Computed values

| crystal | symmetry | system | method | remark | result | observed |
|---|---|---|---|---|---|---|
| IrBi2 | C2/m | - | GGA-PBEsol | - | B0 52 GPa | - |
| BaAg2Al | - | film, in (11-20) orientation,, ca. 11 Å thick, in the ordered crystal's own setting, outermost Ag sites occupied by Au | GGA-PBEsol | - | nearest-neighbor distance averaged over all atoms 2.795 Å; geometric thickness (center to center of the outermost atoms) 9.505 Å; separation between a replacement atom and the closest atom in the rest of the thin film 2.587 Å | - |
| In18Ga6SbSe23 | P31m, #157 | - | LDA | doubtful | maximum spin magnetic moment on a single atom 0.002 μB | - |
| BaRhB(101) slab | P4/nmm, #129 | 10.8 Å thick | PET-OMat-S (machine-learned potential) | - | surface energy σ 0.7 J/m2 | - |
| LiNd2O3H | Immm | (010) surface, 5.5 Å film | r²SCAN | - | calculated band gap 0.7 eV | - |
| Ni3Si(100) slab | I4/mmm, #139 | 8.7 Å thick | LDA | - | calculated band gap 0.0 eV | bulk Ni3Si (Pm-3m): band gap = 0 eV (metallic, no gap) |
| CaPd4Sn2 | I4/mcm | (101) surface, 14.5 Å film | HSE | doubtful: it includes the strain energy of another functional's geometry | surface energy σ 1.1 J/m2 | - |
| AuBi2Sb | R-3m | (10-10) surface, 6.2 Å film | GGA-PBEsol | - | near-Fermi-level density of states (DOS, window half-width ≈ 0.2 eV) 0.363 states/eV per atom | - |